compound  system  functional  remark  peak total electron-impact ionization cross section [Å²]  electron energy at the peak of the ionization cross section [eV]
gaseous ZnMeF  name: fluoro(methyl)zinc  binary-encounter-Bethe (BEB) theory on Hartree-Fock orbitals with an ωB97M-V threshold  not checked against measurements  6.35  98
gaseous Te(NH2)  name: amidotellurium  binary-encounter-Bethe (BEB) theory on Hartree-Fock orbitals with an ωB97M-V threshold  not checked against measurements  7.99  58